DFT results

WTiC in P3m1, No. 156, external pressure of 5 GPa / PBEsol / lattice constant a: 2.965 Å / lattice constant c: 4.761 Å / density: 11.16 g/cm³ / mean distance to the nearest neighbour: 2.094 Å / shortest distance from W to its first shell of neighbours: 2.110 Å / longest distance from W to its first shell of neighbours: 2.110 Å
AlGe2TaO6 in Fm-3m, No. 225, external pressure of 2.5 GPa / PBEsol / lattice constant a: 7.623 Å / density: 6.737 g/cm³ / mean distance to the nearest neighbour: 2.034 Å / shortest distance from Al to its first shell of neighbours: 1.856 Å / longest distance from Al to its first shell of neighbours: 1.856 Å / change in volume: -1.218 %
CrTiN2 in P-6m2, No. 187, external pressure of 4 GPa / r2SCAN / lattice constant a: 2.846 Å / lattice constant c: 5.031 Å / density: 6.016 g/cm³ / mean distance to the nearest neighbour: 2.057 Å / mean distance from the Cr site to its 6 nearest neighbours: 2.044 Å
MoVC2 in P4/mmm, No. 123, under biaxial strain of +1.5% in the (110) plane / PBE / lattice constant a: 3.039 Å / lattice constant c: 4.331 Å / density: 7.096 g/cm³ / mean distance to the nearest neighbour: 2.126 Å / shortest distance from C to its first shell of neighbours: 2.126 Å / longest distance from C to its first shell of neighbours: 2.172 Å